Calculations on TaPd$_{2}$Pt$_{8}$ in C2/m, #12 with r2SCAN yield a bulk modulus of 250 GPa.
With r2SCAN, we obtain for YMgPd4Al2 in R-3m a bulk modulus of 110 GPa.
With r2SCAN, we obtain for WMo in Cm a bulk modulus of 296 GPa.
Calculations on Y$_{2}$CrO$_{5}$ in Pnma, #62 with r²SCAN+U yield a bulk modulus of 144 GPa.
Calculations on C$_{22}$H$_{22}$Cl$_{2}$S$_{2}$ in P$\bar{1}$, #2 with r²SCAN+rVV10 yield a bulk modulus of 13 GPa.
With r2SCAN, we obtain for barium magnesium tetrafluoride (BaMgF$_{4}$) in Cmc2$_{1}$, #36 a bulk modulus of 61 GPa. As measured, BaMgF4 (Cmc21) has a bulk modulus of 60.65 GPa (orthorhombic, 293 K, adiabatic, Hill average of single-crystal constants, ultrasonic pulse).
Calculations on SrMnZrN$_{3}$ in P2$_{1}$/m, #11 with r2SCAN yield a bulk modulus of 77 GPa.
With r²SCAN+U, we obtain for LiCo$_{2}$O$_{4}$ in C2/c, #15 a bulk modulus of 162 GPa.
With r²SCAN+rVV10, we obtain for La$_{2}$YBi$_{3}$ in Immm, #71 a bulk modulus of 55 GPa.
Calculations on Sc$_{2}$CoGa$_{2}$ in C2/m, #12 with r2SCAN yield a bulk modulus of 92 GPa.
With r2SCAN, we obtain for La$_{2}$Zn$_{5}$Si$_{3}$ in P4mm, #99 a bulk modulus of 87 GPa.
With r2SCAN, we obtain for Mn5Ru in Cmmm a bulk modulus of 105 GPa.